DFT results

PBEsol run on NbTaHfC3 in No. 156, neutral tantalum antisite on the hafnium site (TaHf), 24-atom cell, from the pure elements finished: formation energy = 0.76 eV
PBE run on PdPtSe2S2 in No. 14, neutral platinum antisite on the palladium site (PtPd), 24-atom cell, from the pure elements (remark: doubtful: it includes the strain energy of another functional's geometry) finished: formation energy = 0.03 eV
LDA run on GaInNAs in No. 156, neutral missing nitrogen atom (VN), 36-atom cell, from the pure elements (remark: doubtful: it includes the strain energy of another functional's geometry) finished: formation energy = 1.54 eV
SevenNet-0 (machine-learned potential) run on Pb6SiO8 in No. 186, neutral lithium at an interstitial site (Li_i), 30-atom cell, from the pure elements finished: formation energy = -1.96 eV
PBEsol run on GeSi2C2Sn in Cm, neutral Ge vacancy, 36-atom cell, from the pure elements finished: formation energy = 0.87 eV
PET-OMat-S+D3(BJ) (machine-learned potential) run on InCuGeSe4 in No. 82, neutral missing indium atom (VIn), 35-atom cell, from the pure elements finished: formation energy = 2.94 eV
r2SCAN run on GaScN2 in No. 59, neutral nitrogen antisite on the gallium site (NGa), 32-atom cell, from the pure elements (remark: doubtful: it includes the strain energy of another functional's geometry) finished: formation energy = 5.37 eV
SevenNet-l3i5 (machine-learned potential) run on fcc copper, neutral vacancy (VCu), 27-atom cell, from the pure elements finished: formation energy = 1.02 eV [observed: Cu (fcc, Fm-3m): vacancy formation energy 1.27 eV (monovacancy, quenching)]